{"compound": "hexagonal Pt3Ru5", "space_group": "#187", "system": "under biaxial strain of -1% in the (0001) plane", "method": "r²SCAN", "theoretical electronic band gap [eV]": 0.00}
{"compound": "BiSbSnTe4", "system": "2D sheet", "method": "PBE0@PBE", "theoretical electronic band gap [eV]": 1.44}
{"compound": "rhombohedral NiRuSi4", "space_group": "#166", "system": "P = 2 GPa", "method": "PBEsol", "theoretical electronic band gap [eV]": 0.00}
{"compound": "MgCr2S4", "space_group": "Fd-3m", "method": "LDA (VWN)", "theoretical electronic band gap [eV]": 0.57}
{"compound": "tetragonal diindium pentatelluride", "space_group": "#87", "method": "GW (G0W0 from PBE)", "remark": "doubtful: the k-points may have missed a band edge, or a crossing of bands", "theoretical electronic band gap [eV]": 1.22}
{"compound": "trigonal aluminium phosphate", "space_group": "#152", "system": "same cell size and shape as AlAsO4", "method": "HSE06@PBE", "theoretical electronic band gap [eV]": 7.29, "observed": "unstrained AlPO4 (phase not stated): optical gap 8.1 eV"}
{"compound": "orthorhombic O6Sn2TiZr", "space_group": "#25", "system": "under uniaxial strain of +1% in the [001] direction", "method": "optB88-vdW", "theoretical electronic band gap [eV]": 1.71}
{"compound": "triclinic Hf3O8Zr", "space_group": "#1", "method": "LDA", "theoretical electronic band gap [eV]": 3.93}
{"compound": "rhombohedral Li2NbO6Sb", "space_group": "#148", "system": "under uniaxial strain of -1% in the [11-20] direction", "method": "HSE06@PBE", "theoretical electronic band gap [eV]": 4.75}
{"compound": "orthorhombic AlCoRhTi", "space_group": "#47", "method": "LDA", "theoretical electronic band gap [eV]": 0.00}
{"compound": "monoclinic GeI4Pb", "space_group": "#12", "method": "GW (G0W0 from PBE)", "theoretical electronic band gap [eV]": 1.62}
{"compound": "hexagonal CuPd2Sn", "space_group": "#187", "system": "same cell size and shape as Au2CuSn", "method": "rev-vdW-DF2", "theoretical electronic band gap [eV]": 0.00}